| Crystal | Space group | System | Method | Remark | Result |
|---|---|---|---|---|---|
| FrKCl2 | R-3m, #166 | neutral Li_i, 28-site supercell | HSE06 | doubtful: the moment doesn't fit the electron count, so bands are partly filled on this k-mesh | calculated largest eigenvalue gap in the neighborhood of the Fermi level 5.069 eV; calculated HOMO-LUMO energy gap ΔEHL 0.000 eV; net spin magnetization integrated over the cell 0.750 μ_B; largest on-site spin moment 0.073 μ_B |
| alpha-strontium metasilicate | - | Cu_Si (site 2 of 2), 1/6 substitution | r2SCAN | - | calculated largest eigenvalue gap in the neighborhood of the Fermi level 3.665 eV; calculated HOMO-LUMO energy gap ΔEHL 0.610 eV |